formula; space group; case; functional; remark; result
bare W(110); -; "reaction Hf(NMe2)4 → C8H23HfN4* + H* (by C-H scission; Hf(NMe2)4 = tetrakis(dimethylamido)hafnium) at a full inhibitor layer of trimethoxy(phenyl)silane (bound by SiPh(OMe)3 → SiC9H13O3* + ½ H2; 1.3 per nm²), 1.48 nm² cell, gas at 10 Pa"; transition-state theory on r²SCAN+rVV10; "not checked against measurements; other bonds change too; with estimated vibrations"; log10 of the reverse rate constant in s⁻¹ (250 °C) -1.9
amorphous InGaZnO₄ (a-InGaZnO₄); -; "Zn atom (bonded to 5 O; 3.98 Å from the defect) at an O vacancy (charge 0; the missing O was bonded to 3 In and 1 Ga; nearest metals Ga at 1.4 Å, In at 1.9 Å, In at 2.2 Å, In at 2.6 Å and Ga at 3.4 Å)"; LAK on r²SCAN geometries; "such values missed their lab check; a learned potential made the glass"; quadrupole coupling C_Q of ⁶⁷Zn 14.5 MHz
magnesium-doped TiO₂ anatase with interstitial hydrogen (1 Mg in place of Ti and 2 H_int in 16 formula units); -; space group P1, fully optimized lattice, most stable atomic arrangement found, axes referred to ideal anatase with a ≤ b; r²SCAN+rVV10; this method missed its lab check; "soft-mode frequency along a 261 cm-1; soft-mode frequency along b 260 cm-1; soft-mode frequency along c 334 cm-1; soft-mode share of the ionic permittivity along a 0.30; soft-mode share of the ionic permittivity along b 0.24; soft-mode share of the ionic permittivity along c 0.57"
bare Cu(111) versus methylated amorphous SiO2 (a model of SiOCH), with 2.8 Si-CH3 and 1.4 OH per nm²; -; "initial uptake of bis(ethylcyclopentadienyl)ruthenium after the inhibitor butylphosphonic acid (100 Pa; a layer with a one-molecule gap in each cell wherever it stays, which leaves SiOCH with none), precursor at 10 Pa"; transition-state theory on r²SCAN+rVV10 (no better than guessing on published processes); "this method missed its lab check on sticking probabilities; first steps on ideal surfaces, not a film's selectivity; one patch of a glass that a learned potential made; the limits are for a further step that takes 1 s or no time; the slab may have a lower form; this approach missed its lab check on selectivity; uptake on Cu(111) is rough; uptake on SiOCH may be too high"; "lower limit of log10 of the uptake rate on Cu(111) over that on SiOCH (150 °C) -9.9; upper limit of log10 of the uptake rate on Cu(111) over that on SiOCH (150 °C) -6.0"
isolated neutral Ar–Ru atom pair; -; lowest-energy electronic solution found; scalar-relativistic r²SCAN; -; "energy of the next electron configuration found above the lowest (1.8 Å apart) 0.09 eV; energy of the next electron configuration found above the lowest (2 Å apart) 0.07 eV; energy of the next electron configuration found above the lowest (2.2 Å apart) 0.11 eV; energy of the next electron configuration found above the lowest (2.4 Å apart) 0.13 eV; energy of the next electron configuration found above the lowest (2.6 Å apart) 0.11 eV; energy of the next electron configuration found above the lowest (2.8 Å apart) 0.09 eV"
hydroxylated m-HfO₂(1̄11) (2.3 terminal OH/nm², 2.3 bridging OH/nm², 2.3 H₂O/nm²); -; etch step *Hf + *OH + HBr(g) → *Hf-Br + H2O(g) (HBr turning OH into H2O), cell area 1.31 nm²; ωB97M-V//r²SCAN+rVV10; "not checked against measurements; no saddle was found"; overall barrier (largest rise from any state to a later one, desorption included) 1.12 eV
diamond cubic Si; Fd3̄m, no. 227; pair made of substitutional aluminum and substitutional platinum, defect charge 0, electron spin 1/2, point symmetry ~C1; PBEsol on HSE06 geometries; -; "net spin on all the Al atoms 0.02 electrons; net spin on all the Pt atoms 0.15 electrons; net spin on all the Si atoms 0.82 electrons"
amorphous phase of In-Ga-Zn-O with 1:3:2 cation stoichiometry; -; "In atom (bonded to 4 O and 1 H; to 5 O without the defect; 2.22 Å from the defect) at an O vacancy holding one H (charge +1; as H on metal; the missing O was bonded to 2 In and 1 Ga; nearest metals Ga at 1.8 Å, In at 2.1 Å, In at 2.2 Å, Ga at 3.1 Å and Ga at 3.2 Å)"; r2SCAN; "not checked against measurements; a learned potential made the glass; without the cell's charged background, about 0.2 eV higher per unit of positive charge; with the core hole its sign may differ"; "initial-state In 1s binding-energy shift (relative to its element's mean in the defect-free film) 0.62 eV; initial-state In 1s binding-energy shift (relative to the same atom without the defect) 0.70 eV"
CH₂C(CH)CH₂O + O → CH₂C(C)CH₂O + OH reaction with all species adsorbed on Ru(101̄5); -; -; r²SCAN+rVV10//rev-vdW-DF2; not checked against measurements; reaction energy (each species adsorbed separately) -0.32 eV
the reaction SiH3CH3* → CH3* + SiH3* on Si-terminated IrSi(011) (axes b < a < c); -; -; r²SCAN+rVV10//rev-vdW-DF2; not checked against measurements; reaction energy (each species adsorbed separately) -1.81 eV
Lu₄Ni₁₃C₄; Cmmm, no. 65; after r2SCAN structural relaxation, unit cell with c < a < b; r²SCAN + Boltzmann transport with a constant mean free path; "this method missed its lab check; the bands' parts of the mean Hall coefficient nearly cancel, so unequal scattering could change even its sign"; "apparent carrier density from the size of the mean Hall coefficient at 295 K 8.62 ×10²² cm⁻³; Hall mobility at 295 K per nm of mean free path 0.290 cm²/(V s)"
adsorbate-free rutile-type SnO₂(110); -; reaction Sn* + 4 Hacac(g) → Sn vacancy holding 4 H + Sn(acac)4(g) at a top Sn atom (originally bonded to 5 O), cell area 1.29 nm²; ωB97M-V//r²SCAN+rVV10; "r2SCAN+rVV10 missed its lab check on which materials etch; sensitive to the slab's thickness"; overall reaction energy per atom removed -1.49 eV
single P-for-Al substitution in the surface plane of CoAl(110) with mixed Al/Co termination; -; -; rev-vdW-DF2; this method missed its lab check on pure metals; "substitution energy (P taken from gaseous PH3 minus 3/2 H2, Al returned to solid Al) -0.83 eV; segregation energy (from the like site 4.1 Å deep, negative if this site is favored) -0.99 eV"
gas-phase ion-pair formation e⁻ + Ga(NMe2)2 → Ga(NMe2)⁺ + NMe2⁻ + e⁻; -; -; B2GP-PLYP-D3(BJ)//ωB97X-D3(BJ); not checked against measurements; thermochemical threshold energy at 0 K 8.04 eV
GaAs; F4̄3m, no. 216; Fe_Ga at the As core of the 90° Shockley partial dislocation, Burgers vector 1/6⟨112⟩, line along ⟨110⟩, glide plane (111), core structure: glide set, with the double-period reconstruction, one defect per 16.0 Å of line; r2SCAN; not checked against measurements; transition level above the bulk valence band (0/-1, in the bulk) 0.48 eV
gas-phase dissociation MoO2Cl(OEt) → MoO2Cl + OEt; -; -; r²SCAN-D4//ωB97X-D3(BJ); "not checked against measurements; a structure keeps a stray imaginary mode"; bond dissociation energy at 0 K 4.19 eV
reaction B2* → 2 B* on Al-terminated γ-TiAl(110); -; -; harmonic transition-state theory on optB88-vdW//rev-vdW-DF2; "the same calculation in rev-vdW-DF2 missed its lab check on barriers; the saddle has no imaginary mode on a rigid slab; the barrier may be too low, as DFT didn't follow the whole path"; "log10 of the forward rate constant in s⁻¹ (200 °C) -2.9; log10 of the forward rate constant in s⁻¹ (300 °C) -0.1; log10 of the forward rate constant in s⁻¹ (400 °C) 1.8; log10 of the backward rate constant in s⁻¹ (300 °C, per site at unit coverages) 7.5"
V replacing S in isolated single-layer 2H-WS₂; -; -; rev-vdW-DF2; -; most stable charge with Fermi level in mid gap 0.00 e
gaseous ZnCl(OtBu); -; name: (tert-butoxo)chlorozinc; PBE0-D3(BJ)//ωB97X-D3(BJ); not checked against measurements; "vertical ionization energy 9.47 eV; adiabatic ionization energy 9.07 eV; adiabatic electron affinity 0.79 eV; anion vertical detachment energy 2.13 eV"
CoPdP; P4/nmm; r2SCAN structure; r²SCAN+SOC; -; mean Fermi velocity 4.05 ×10⁵ m/s
gas-phase dissociative ionization e⁻ + Zn(OH)(acac) → Zn(OH)⁺ + acac + 2 e⁻; -; acac: acetylacetonato; r²SCAN-D4//ωB97X-D3(BJ); not checked against measurements; thermochemical threshold energy at 0 K 12.87 eV
splitting of IrCl(CO)₃* into co-products IrCl(CO)₂* and CO* on the (111) face of iridium; -; -; harmonic transition-state theory on RPBE//rev-vdW-DF2; it probably has a faster way to split; "log10 of the forward rate constant in s⁻¹ (200 °C) 12.4; log10 of the forward rate constant in s⁻¹ (300 °C) 12.5; log10 of the forward rate constant in s⁻¹ (400 °C) 12.5; log10 of the backward rate constant in s⁻¹ (300 °C, per site at unit coverages) 5.5; log10 of the reaction probability per collision from the gas (300 °C) 0.0"
prereaction complex for gas-phase formation of Mo(SiH₃)₂(CO)₅ from Mo(CO)₅ and Si₂H₆ by oxidative addition (OA); -; spin multiplicity 1; PW6B95-D3(BJ)//ωB97X-D3(BJ); not checked against measurements; enthalpy at 298 K relative to the separated reactants -82.4 kJ/mol
three-coordinate Si site (bonded to 2 Si and 1 O) close to the interface in the Si(001)/nitrided SiO₂ IL/HfO₂ stack; -; 0.4 Å into the Si from interface 1, the upper (001) face of Si against SiO2, Fermi level at the VBM of Si, against H2 molecules; r2SCAN; "one site in one model; not checked against measurements"; "formation energy from the H-passivated site (charge +1) 1.30 eV; formation energy from the H-passivated site (charge 0) 1.31 eV; formation energy from the H-passivated site (charge -1) 2.16 eV"